{"formula": "quartz (silicon(IV) oxide)", "sg": "No. 154", "case": "Pt_i, charge -1, spin 1/2, about C1 symmetry, nucleus: O with 2 Si at 1.61 to 1.72 Å, 2.84 Å from the atom with the most spin", "xc": "PBEsol on HSE06 geometries", "remark": "this charge is never the stable one", "isotropic hyperfine parameter a for ¹⁷O [MHz]": -16.1, "A_dip(¹⁷O) (A∥ = A_iso + 2A_dip) [MHz]": -7.55, "¹⁷O quadrupolar coupling constant CQ [MHz]": -3.86, "N↑ − N↓ in the atom's Voronoi cell [electrons]": 0.046}
{"formula": "indium gallium zinc oxide (InGaZnO4)", "sg": "No. 10", "case": "V_Ga-Sn_Ga complex, Ga and Zn ordered in rows, charge -1, spin 1/2, about C1 symmetry, nucleus: O with 1 Ga at 1.88 Å and 1 Zn at 1.99 Å, with the most spin", "xc": "r2SCAN on HSE06 geometries", "remark": "this charge is never the stable one; in a test radical the isotropic part was over 25% off the all-electron value", "isotropic hyperfine parameter a for ¹⁷O [MHz]": -83.5, "A_dip(¹⁷O) (A∥ = A_iso + 2A_dip) [MHz]": -102}
{"formula": "cubic diindium trioxide", "case": "V_In-Sn_In complex, charge -1, spin 1/2, on the In site with 6 O at a mean 2.18 Å and the In site with 6 O at a mean 2.19 Å, about C1 symmetry, nucleus: O with 3 In at 2.10 to 2.13 Å, 3.04 Å from the atom with the most spin", "xc": "r2SCAN on HSE06 geometries", "remark": "this charge is never the stable one; in a test radical the isotropic part was over 25% off the all-electron value", "isotropic hyperfine parameter a for ¹⁷O [MHz]": -17.9, "A_dip(¹⁷O) (A∥ = A_iso + 2A_dip) [MHz]": -14.6}
{"formula": "monoclinic zirconium(IV) oxide", "case": "Cu_Zr, charge 0, spin 1/2, about C1 symmetry, nucleus: O with 1 Cu at 1.86 Å and 2 Zr at 2.14 to 2.20 Å, 2.77 Å from the atom with the most spin", "xc": "DD-PBE0 on HSE06 geometries", "isotropic hyperfine parameter a for ¹⁷O [MHz]": -6.64, "A_dip(¹⁷O) (A∥ = A_iso + 2A_dip) [MHz]": -4.90, "¹⁷O quadrupolar coupling constant CQ [MHz]": -7.10, "N↑ − N↓ in the atom's Voronoi cell [electrons]": 0.028}
{"formula": "disilicon dinitride oxide (Si2N2O)", "sg": "No. 36", "case": "O_N, charge -2, spin 1/2, about C1 symmetry, nucleus: O with 2 Si at 1.61 to 1.71 Å, 3.65 Å from the atom with the most spin", "xc": "hybrid DFT (HSE06)", "remark": "this charge is never the stable one", "isotropic hyperfine parameter a for ¹⁷O [MHz]": -49.5, "A_dip(¹⁷O) (A∥ = A_iso + 2A_dip) [MHz]": -2.57, "¹⁷O quadrupolar coupling constant CQ [MHz]": -5.98, "EFG asymmetry parameter η": 0.13, "N↑ − N↓ in the atom's Voronoi cell [electrons]": 0.022, "site-projected net spin of s character (PAW sphere) [electrons]": 0.005}
{"formula": "ordered Hf0.5Zr0.5O2", "sg": "No. 7", "case": "V_O-Al_Zr complex, polar orthorhombic phase, Hf and Zr in alternate (001) planes, charge +2, spin 1/2, on the O site with 2 Hf and 2 Zr at a mean 2.19 Å, about C1 symmetry, nucleus: O with 2 Zr at 2.04 to 2.29 Å and 1 Hf at 2.07 Å, 2.61 Å from the atom with the most spin", "xc": "PBEsol on HSE06 geometries", "isotropic hyperfine parameter a for ¹⁷O [MHz]": -11.6, "A_dip(¹⁷O) (A∥ = A_iso + 2A_dip) [MHz]": -15.0, "¹⁷O quadrupolar coupling constant CQ [MHz]": 1.69, "N↑ − N↓ in the atom's Voronoi cell [electrons]": 0.095}
{"formula": "monoclinic hafnium(IV) oxide", "sg": "No. 14", "case": "Ta_i, charge 0, spin 1/2, about C1 symmetry, nucleus: O with 4 Hf at 2.13 to 2.31 Å and 1 Ta at 2.19 Å, 2.19 Å from the atom with the most spin", "xc": "hybrid DFT (HSE06)", "isotropic hyperfine parameter a for ¹⁷O [MHz]": -17.8, "A_dip(¹⁷O) (A∥ = A_iso + 2A_dip) [MHz]": -1.16, "¹⁷O quadrupolar coupling constant CQ [MHz]": 1.96, "EFG asymmetry parameter η": 0.74, "N↑ − N↓ in the atom's Voronoi cell [electrons]": 0.011, "site-projected net spin of s character (PAW sphere) [electrons]": 0.002}
{"formula": "alpha-aluminum(III) oxide", "sg": "No. 167", "case": "P_Al, charge -3, spin 1/2, about C1 symmetry, nucleus: O with 4 Al at 1.83 to 2.00 Å, 2.82 Å from the atom with the most spin", "xc": "PBEsol on HSE06 geometries", "remark": "this charge is never the stable one", "isotropic hyperfine parameter a for ¹⁷O [MHz]": -58.0, "A_dip(¹⁷O) (A∥ = A_iso + 2A_dip) [MHz]": -6.16, "¹⁷O quadrupolar coupling constant CQ [MHz]": 2.02, "N↑ − N↓ in the atom's Voronoi cell [electrons]": 0.062}